First-principles data

| compound | symmetry | theory | remark | highest-frequency Γ mode without LO–TO splitting [cm^-1] |
|---|---|---|---|---|
| RuRh2Ga3 | P4/mmm | PET-MAD-S 1.6 (machine-learned potential) | without LO-TO splitting | 251 |
| trigonal Al2 C2 V3 W1 | P3m1 | PET-OMAD-S (machine-learned potential) | without LO-TO splitting | 699 |
| orthorhombic Ag1 Ir1 Mo1 W1 | Pmm2 | DFT (PBEsol) | without LO-TO splitting | 228 |
| tetragonal I5 K2 Mn1 | I4mm | DFT (PBEsol) | without LO-TO splitting | 221 |
| triclinic Hf1 Nb1 Zr3 | P-1 | DFT (PBEsol) | without LO-TO splitting | 173 |
| hexagonal Al3 Fe1 Sn2 Y3 | P-62m | PET-OMat-S (machine-learned potential) | without LO-TO splitting | 324 |
| rhombohedral Ag2 Li2 P2 Sr1 | R-3m | PET-MAD-S 1.6 (machine-learned potential) | without LO-TO splitting | 385 |
| monoclinic Hf1 S4 Se2 Sn2 | C2/m | rVV10 | without LO-TO splitting | 301 |
| cubic Pd12 W1 | Im-3 | DFT (PBEsol) | without LO-TO splitting | 234 |
| orthorhombic C1 Si1 Ti3 | Pnma | DFT (PBEsol) | without LO-TO splitting | 667 |
| Ga8Al3 | C2/m | DFT (PBEsol) | without LO-TO splitting | 224 |
| trigonal Ag1 Al6 Cu1 Ni2 | P3m1 | DFT (PBEsol) | without LO-TO splitting | 381 |